At the r2SCAN level, an O atom (neighbours Ga at 1.92 Å (which has 5 O), Zn at 1.92 Å (3 O), Zn at 1.97 Å (4 O); 3.32 Å from the defect) at an O vacancy (charge 0; the missing O was bonded to 1 In, 1 Ga and 2 Zn; nearest metals Ga at 1.8 Å, In at 2.3 Å, Zn at 2.5 Å, Zn at 2.5 Å and Zn at 3.2 Å) in glassy InGaZnO4 (remark: not checked against measurements; a learned potential made the glass; with the core hole its sign may differ) shows a ΔEB(O 1s, initial state) with respect to the pristine-film O average of 0.24 eV and an O 1s binding energy shift in the initial-state approximation, relative to the same atom without the defect of 0.78 eV.